DFT results

Q³ α-cristobalite SiO<sub>2</sub>(101) surface (4.9 SiOH nm⁻²), band of the skeletal bend at C bonded to three C and Hf (mixed with the skeletal bend at Hf bonded to six C and two O; skeletal bend at CH bonded to two C and Hf; the lower in wavenumber of 2 such; one mode per cell) at the reacting site after the step O-H* + Hf(MeCp)2Me(OMe) → O-Hf(MeCp)Me(OMe)* + MeCpH, 1.6 nm² cell
functional: r2SCAN+rVV10
remark: not checked against measurements; the product may have lower forms
integrated IR absorption intensity per cell, polarised along the surface normal: 0.0 km/mol